Simulation summary

crystal  symmetry  functional  field gradient Vzz (Sr) [×10²¹ V/m²]  field gradient's asymmetry (Sr)  quadrupole coupling size (Sr) [MHz]  highest NQR line (Sr) [MHz]  field gradient Vzz (Ca) [×10²¹ V/m²]  field gradient's asymmetry (Ca)
B2 Ca1 Pd6 Pt1 Sr2  No. 166  r²SCAN  -1.14  0.00  8.38  1.40  3.92  0.00